| compound | space group | theory | result |
|---|---|---|---|
| SrCaZn | P4/mmm | r2SCAN | average interband dielectric loss factor ε″ over the 800–2500 nm band 24 |
| Cu3Mn3Te8 | R-3m | r2SCAN | number of electrons in occupied 5p states per Te atom 4.5; Te 5p-band center vs. EF (occupied states) -3.02 eV |
| NaCaLaCl6 | P-31c | r2SCAN+rVV10 shifted to the HSE06 gap | direct optical absorption onset E_onset at 1 μm⁻¹ 6.42 eV; theoretical absorption onset relative to the band gap 0.26 eV; direct optical absorption onset E_onset at 10 μm⁻¹ 6.93 eV; 589 nm absorption coefficient due to k-conserving transitions 0.00 per μm; ideal solar cell efficiency η (thickness L = 0.5 μm, direct absorption) 0.0 % |
| Sr2ScZrO6 | C2/m | r2SCAN | theoretical E_CBM − E_VBM in the gapped spin channel 4.91 eV |